Relaxed structures from a DFT study of the reaction H2O* → OH* + H* on Mo(321) precovered with 1.2 C6H6 per nm²

They can include metastable forms and reference structures, such as a clean host or a free molecule. Learned potentials proposed many of the starting structures, and made any amorphous part.

A slab (C12H12Mo99), relaxed in rev-vdW-DF2 with the first 45 atoms held:
123
Lattice="13.6343 0 0 -5.9991 12.2436 0 0 0 25" pbc="T T F"
Mo 0 0 6
Mo 2.363 1.36 6
Mo 4.727 2.721 6
Mo 7.09 4.081 6
Mo 9.453 5.442 6
Mo -1.818 6.802 6
Mo 0.545 8.162 6
Mo 2.909 9.523 6
Mo 5.272 10.883 6
Mo 9.271 0.291 6.841
Mo 11.635 1.652 6.841
Mo 0.364 3.012 6.841
Mo 2.727 4.373 6.841
Mo 5.09 5.733 6.841
Mo 7.453 7.093 6.841
Mo -3.818 8.454 6.841
Mo -1.454 9.814 6.841
Mo 0.909 11.175 6.841
Mo 4.908 0.583 7.683
Mo 7.272 1.943 7.683
Mo 9.635 3.304 7.683
Mo -1.636 4.664 7.683
Mo 0.727 6.025 7.683
Mo 3.09 7.385 7.683
Mo 5.454 8.745 7.683
Mo 7.817 10.106 7.683
Mo -3.454 11.466 7.683
Mo 0.545 0.875 8.525
Mo 2.909 2.235 8.525
Mo 5.272 3.595 8.525
Mo 7.635 4.956 8.525
Mo 9.998 6.316 8.525
Mo -1.272 7.677 8.525
Mo 1.091 9.037 8.525
Mo 3.454 10.397 8.525
Mo 5.817 11.758 8.525
Mo 9.817 1.166 9.366
Mo 12.18 2.526 9.366
Mo 0.909 3.887 9.366
Mo 3.272 5.247 9.366
Mo 5.636 6.608 9.366
Mo 7.999 7.968 9.366
Mo -3.272 9.328 9.366
Mo -0.909 10.689 9.366
Mo 1.454 12.049 9.366
Mo 3.095 0.117 10.218
Mo 5.462 1.467 10.213
Mo 7.826 2.835 10.207
Mo 10.187 4.192 10.224
Mo -1.089 5.561 10.217
Mo 1.273 6.916 10.22
Mo 3.637 8.278 10.223
Mo 6.003 9.639 10.212
Mo -5.269 11.001 10.206
Mo 8.21 5.854 11.041
Mo -3.071 7.214 11.045
Mo 1.656 9.929 11.042
Mo 4.016 11.293 11.038
Mo 12.378 0.416 11.085
Mo 1.123 1.783 11.066
Mo 3.484 3.139 11.069
Mo 5.856 4.497 11.07
Mo -0.718 8.578 11.093
Mo 8.02 0.687 11.875
Mo 10.377 2.062 11.929
Mo -0.876 3.44 11.906
Mo 1.483 4.798 11.906
Mo 3.836 6.149 11.9
Mo 6.191 7.495 11.878
Mo 8.562 8.85 11.868
Mo -2.723 10.231 11.93
Mo -0.357 11.576 11.883
Mo 4.217 9.13 12.741
Mo 3.688 0.966 12.796
Mo 6.025 2.329 12.763
Mo 8.384 3.75 12.768
Mo 10.755 5.054 12.762
Mo -0.551 6.44 12.783
Mo 1.832 7.81 12.767
Mo 6.533 10.507 12.763
Mo -4.715 11.888 12.775
Mo 12.917 1.264 13.487
Mo 1.622 2.596 13.484
Mo 3.963 3.942 13.481
Mo 6.317 5.334 13.466
Mo 8.724 6.786 13.532
Mo -0.192 9.452 13.457
Mo 2.186 10.86 13.537
Mo -2.57 8.011 13.634
Mo 4.532 12.082 13.628
Mo 10.969 2.873 14.247
Mo -0.334 4.256 14.231
Mo 2.004 5.602 14.218
Mo 4.39 6.957 14.218
Mo -4.629 9.844 14.248
Mo 6.223 0.135 14.325
Mo 8.489 1.704 14.251
Mo 6.74 8.274 14.303
Mo -2.129 11.042 14.266
C 9.91 7.032 15.648
C 3.388 11.124 15.639
C 8.465 7.331 15.845
C 1.948 11.433 15.85
H 10.208 6.002 15.86
C -2.707 8.043 15.867
H 3.68 10.093 15.856
C 4.414 12.13 15.858
C 9.991 1.267 16.105
C -3.137 9.425 16.101
C 7.6 0.582 16.221
H -1.733 7.725 16.248
C 8.11 8.724 16.215
H 5.387 11.806 16.241
H 7.917 6.533 16.357
H 1.397 10.637 16.362
C 8.637 1.554 16.467
H 10.772 1.964 16.477
C -4.496 9.702 16.464
H -2.362 10.126 16.479
H 7.156 8.886 16.745
H 6.65 0.753 16.755
H 8.386 2.506 16.94
H -4.752 10.655 16.932
